First-principles data

Compound, Case, Method, Remark, "Binding energy referenced to interstitial hydrogen 7.0 Å inside the germanium (positive when bound, Fermi level at the germanium valence band edge) [eV]", "BE vs. interstitial H at depth 7.0 Å in Ge (E_F at Ge midgap, positive = bound) [eV]", "E_b (relative to H_i at 7.0 Å depth in Ge, E_F = E_C of Ge, positive if bound) [eV]"
"H-decorated Ge dangling-bond defect (two Ge-Ge back bonds, one Ge-O back bond) close to the Ge(001)-SiO2 interface", 0.6 Å into the Ge from interface 1, r2SCAN, one site in one model; a lower structure may be missing; not checked against measurements, 1.99, 1.99, 1.84